Calculated properties

When I_i diffusion in tetragonal AlTiN2 [I41/amd] (kick-out ground state (I substituting for N, the N ejected), highest-energy transition state of the three-dimensional diffusion network, 4 N, 2 Al and 2 Ti neighbours of I, Al atoms pushed off their sites) is calculated with DFT-r2SCAN, the shortest I-N distance is 2.09 Å, the shortest I-Al distance is 2.28 Å, the shortest I-Ti distance is 2.38 Å, the distance of I from the nearest ideal Al site (a vacated one) is 1.10 Å and the length of I's hop is 1.27 Å.